Q: What does r2SCAN give for Al1 Hf4 Zn1 [#12]?
A: The resistivity times mean free path along worst axis is 32.8 ×10⁻¹⁶ Ω m².

Q: What does r2SCAN give for FeB [I41/amd]?
A: The resistivity times mean free path along worst axis is 18.0 ×10⁻¹⁶ Ω m² and the spin polarisation of current is -5 %.

Q: What does r2SCAN give for Nb5W4Fe [P4/mmm]?
A: The resistivity times mean free path along worst axis is 19.3 ×10⁻¹⁶ Ω m².

Task: estimate the r2SCAN result for Cr2 Ge1 Pt9 [#123].
Answer: resistivity times mean free path along worst axis 15.2 ×10⁻¹⁶ Ω m² and spin polarisation of current 6 %

Task: estimate the r2SCAN result for Ga1 Mn1 Ni4 [#12].
Answer: resistivity times mean free path along worst axis 23.1 ×10⁻¹⁶ Ω m²

Task: estimate the r²SCAN+rVV10 result for Sb2 Sc1 Zr1 [#166].
Answer: resistivity times mean free path along worst axis 19.5 ×10⁻¹⁶ Ω m²

Q: What does r²SCAN+U give for Cr2 Mn1 O8 Sb1 [#65]?
A: The resistivity times mean free path along worst axis is 182 ×10⁻¹⁶ Ω m² and the spin polarisation of current is 100 %.

Q: What does r2SCAN give for Bi1 Hf1 Zr2 [#82]?
A: The resistivity times mean free path along worst axis is 64.1 ×10⁻¹⁶ Ω m².

Q: What does r2SCAN give for Ge1 P2 Zr4 [#63]?
A: The resistivity times mean free path along worst axis is 51.1 ×10⁻¹⁶ Ω m².

Task: estimate the r2SCAN result for Hf6 Mg1 Zr1 [#38].
Answer: resistivity times mean free path along worst axis 32.6 ×10⁻¹⁶ Ω m²

Task: estimate the r2SCAN result for CeNi2P2 [I4/mmm].
Answer: resistivity times mean free path along worst axis 22.1 ×10⁻¹⁶ Ω m²

Task: estimate the r2SCAN result for Cu1 Pd1 Ti1 Zr1 [#99].
Answer: resistivity times mean free path along worst axis 13.7 ×10⁻¹⁶ Ω m²

Task: estimate the r²SCAN+rVV10 result for Ba4SbP2 [I-42d].
Answer: resistivity times mean free path along worst axis 49.8 ×10⁻¹⁶ Ω m² and spin polarisation of current -6 %

Q: What does r²SCAN+U give for Cr2 Fe1 Ir1 O8 [#65]?
A: The resistivity times mean free path along worst axis is 29.5 ×10⁻¹⁶ Ω m² and the spin polarisation of current is -56 %.

Task: estimate the r2SCAN result for Ni7Ge4 [Imm2].
Answer: resistivity times mean free path along worst axis 17.6 ×10⁻¹⁶ Ω m²

Task: estimate the r2SCAN result for Al2 Gd1 Ni1 [#63].
Answer: resistivity times mean free path along worst axis 22.3 ×10⁻¹⁶ Ω m² and spin polarisation of current -5 %